DFT results

compound, symmetry, system, functional, remark, result
LaZr2NbO8, I-4, "neutral La interstitial, 24-atom cell", PBEsol+DMFT, -, maximum long-time d-shell magnetic moment in the paramagnetic phase 0.275 Bohr magnetons; largest instantaneous d-shell magnetic moment 1.451 Bohr magnetons
cubic HgCd3S4, P-43m, "Hg-site Al (AlHg), 1 of 4 replaced", TPSS, -, computed largest spacing between adjacent energy levels near the Fermi level 0.932 eV; computed energy gap between occupied and unoccupied states 0.000 eV
trigonal SnCu2P2, P-3m1, -, r²SCAN, -, atomic volume 17 Å^3/atom
cubic Ga12Mn(001) slab, Im-3, 11.2 Å thin film, HSE12s, -, computed band gap 0.0 eV
orthorhombic Bi2Au3Mg8(010) slab, Cmmm, 21.9 Å thin film, WC, doubtful: it includes the strain energy of another functional's geometry, surface formation energy 0.7 J/m2
SrLaRu2Ge2, P4mm, "Ba substituting for La, 1 in 4", PBEsol, -, substitution energy 0.7 eV
orthorhombic GaHg2CsSe4(001) slab, I222, 13.7 Å thin film, PBEsol, -, surface formation energy 0.1 J/m2
HfTi2C, Cmmm, -, PET-MAD-S 1.6 (machine-learned potential), -, atomic volume 15 Å^3/atom
stibnite antimony sulfide, Pnma, "Sb-site Mn (MnSb) (5-fold site), 1 of 16 replaced", vdW-DF-cx, -, total magnetization of the cell 4 Bohr magnetons; maximum atom-resolved spin moment 3.525 Bohr magnetons
monoclinic Al4Ni4CoTi(010) slab, Cm, 6.1 Å thin film, PBEsol, -, surface formation energy 1.9 J/m2
trigonal Sn2NiAuPd(11-20) slab, P3m1, 8.7 Å thin film, PBEsol, -, surface formation energy 1.0 J/m2
tetragonal GaO (gallium monoxide), P4_12_12, "(001) face, 13.5 Å thin film", vdW-DF, doubtful: it includes the strain energy of another functional's geometry, surface formation energy 1.4 J/m2
tetragonal SnAl2Te, I-42d, -, r²SCAN, -, GH 26.44 GPa; Hill Young's modulus EH 66.77 GPa; c11 70.52 GPa; c12 36.23 GPa; c13 33.85 GPa; c33 72.78 GPa
hexagonal SnZr4C2Sb(11-20) slab, P-6m2, 8.4 Å thin film, PBEsol, -, surface formation energy 2.0 J/m2
rhombohedral Ga2Ta5C3, R-3m, -, r²SCAN, -, cell length a 3.096 Å; unit-cell parameter c 48.87 Å
orthorhombic W2Si(010) slab, Fddd, 4.2 Å thin film, r²SCAN+SOC, doubtful: it includes the strain energy of another functional's geometry, surface formation energy 2.5 J/m2